{"formula": "Tl3Ru4O14", "sg": "C2", "xc": "r²SCAN", "energy of formation [eV/atom]": -1.0}
{"formula": "tetragonal Li2PrBO4", "sg": "I-42m", "case": "H in an interstitial position", "xc": "r²SCAN", "remark": "4f moments left out", "binding energy of one added H atom [eV]": -2.81, "volume that one added H atom takes up [Å³]": 3.3, "change of the cell's net moment with one H atom added [μB]": 1}
{"formula": "rhombohedral K4(HNO3)3(NO3)4", "sg": "R3", "case": "spin-restricted", "xc": "r2SCAN+rVV10", "density [g/cm³]": 2.13, "cohesive energy [eV/atom]": 3.80}
{"formula": "monoclinic HgF2·H2O", "sg": "P2_1/m", "xc": "an optimally tuned hybrid (PBE-based, with a spin-orbit correction)", "theoretical excess of the least direct gap over the band gap, by the optimally tuned hybrid [eV]": 0.24}
{"formula": "orthorhombic Zr3Ni", "sg": "Cmcm", "xc": "r²SCAN", "volume [Å³/atom]": 20}
{"formula": "monoclinic gallium arsenate", "sg": "P2/c", "observed": "GaAsO4 (P3121): formation enthalpy = -240.6 kcal/mol, or -1.739 eV/atom (298 K)", "xc": "r2SCAN+rVV10", "energy of formation [eV/atom]": -1.7}
{"formula": "tetragonal Zn3MoS4", "sg": "P-42m", "xc": "HSE", "remark": "the magnetic order is undecided", "net moment [μB/atom]": 0.0}
{"formula": "monoclinic InGa3(BO3)4", "sg": "P2_1/c", "xc": "r2SCAN+rVV10", "mean electron mass [m_e]": 0.53}
{"formula": "Sn2(BF4)F3", "sg": "Pnma", "xc": "r2SCAN+rVV10", "energy of formation [eV/atom]": -2.7}
{"formula": "CsUVO6", "sg": "P21/c", "xc": "r²SCAN", "net moment [μB/atom]": 0.0}
{"formula": "orthorhombic Nd2Ni2Al", "sg": "Immm", "case": "(001) surface plane", "xc": "RPBE", "adsorption energy of H by RPBE [eV]": -0.27, "adsorption energy of N by RPBE [eV]": -1.12, "adsorption energy of H less that of N by RPBE [eV]": 0.85}
{"formula": "tetragonal NaZnN", "sg": "I4/mmm", "xc": "r2SCAN+rVV10", "volume [Å³/atom]": 17}
{"formula": "trigonal TiRh3Ir8", "sg": "P-3m1", "case": "(0001) surface plane", "xc": "RPBE", "adsorption energy of N by RPBE [eV]": 0.02, "adsorption energy of O by RPBE [eV]": 0.86, "adsorption energy of N less that of O by RPBE [eV]": -0.84}
{"formula": "cubic OsGe", "sg": "P2_13", "case": "(211) surface plane", "xc": "r²SCAN", "remark": "may be polar", "surface energy [J/m2]": 1.8}
{"formula": "Ti3PtAu2BN2", "sg": "P-3m1", "case": "(0001) surface", "xc": "r²SCAN", "adsorption energy of F by r2SCAN [eV]": 0.76}
{"formula": "orthorhombic cesium uranate", "sg": "Pnma", "xc": "r2SCAN+rVV10", "net moment [μB/atom]": 0.0}